Calculations on the (111) facet of Gd₂Te₂O₇ (Fd-3m) with r2SCAN meta-GGA (remark: perhaps lowered by a distortion) yield a surface energy of 0.2 J/m². With r2SCAN meta-GGA, we obtain for the (11-22) facet of rhenium triboride (ReB₃) (P6₃/mmc) a surface energy of 1.4 J/m². With r2SCAN meta-GGA, we obtain for the (301) surface of Co8Pt (I4/mmm) a surface energy of 2.2 J/m². Calculations on the (211) facet of LiGe (P4/mmm) with r2SCAN meta-GGA yield a surface energy of 0.6 J/m². Calculations on the (21-1) surface of Lu3BiMo2O12 (P2/c) with r²SCAN+U yield a surface energy of 0.8 J/m². Calculations on the (100) facet of cubic perovskite barium metasilicate (Pm-3m) with r2SCAN meta-GGA (remark: perhaps lowered by a distortion) yield a surface energy of 0.6 J/m². Calculations on the (001) surface of Sc4GaGe3O4 (P-42m) with r2SCAN meta-GGA yield a surface energy of 1.1 J/m². Calculations on the (10-1) facet of Na₂LaSbS₄ (C2) with r²SCAN+rVV10 yield a surface energy of 0.6 J/m². Calculations on the (11-22) facet of BaNi₉P₅ (P6₃/mmc) (treated as non-magnetic) with r2SCAN meta-GGA yield a surface energy of 1.5 J/m². With r²SCAN+U, we obtain for the (31-2) surface of Mg4VO5 (C2/m) a surface energy of 1.2 J/m². With r²SCAN+rVV10, we obtain for the (210) facet of KBaBi (Pnma) a surface energy of 0.4 J/m². Calculations on the (01-18) surface of NaMgScSe3 (R3m) with r2SCAN meta-GGA yield a surface energy of 0.5 J/m². With r2SCAN meta-GGA, we obtain for the (100) facet of lithium metaborate (LiBO₂) (Cmc2₁) a surface energy of 0.3 J/m². With r²SCAN+rVV10, we obtain for the (010) facet of Mg₂HgTe₃ (Cc) a surface energy of 0.4 J/m². Calculations on the (001) facet of Ba₂CdAs₂ (Pm) with r2SCAN meta-GGA yield a surface energy of 0.6 J/m². With r²SCAN+rVV10, we obtain for the (11-20) facet of MgSn₃Ge₄Te₈ (R3m) a surface energy of 0.4 J/m². Calculations on the (011) facet of lithium nickel phosphate (LiNiPO₄) (Pnma) with r²SCAN+U yield a surface energy of 1.0 J/m². Calculations on the (113) facet of Zr₂Rh₂GeTe (P-4m2) with DFT (PBEsol) yield a surface energy of 1.8 J/m². Calculations on the (111) facet of LiCaZn₃Al₄ (P4/mmm) with DFT (PBEsol) yield a surface energy of 1.0 J/m². With r2SCAN meta-GGA, we obtain for the (110) facet of Ga₄Si₃P₄N₁₂ (P-43n) a surface energy of 2.3 J/m². With r2SCAN meta-GGA, we obtain for the (11-21) facet of TaMoAs₂ (P-6m2) a surface energy of 1.9 J/m². With r2SCAN meta-GGA, we obtain for the (2-1-16) surface of AgNbO3 (R-3) a surface energy of 0.7 J/m². Calculations on the (0001) facet of KGdS₂ (R-3m) with r2SCAN meta-GGA yield a surface energy of 0.6 J/m². Calculations on the (001) facet of Cu₂CdSiTeSe₃ (Cm) with r2SCAN meta-GGA (remark: may be polar) yield a surface energy of 0.7 J/m².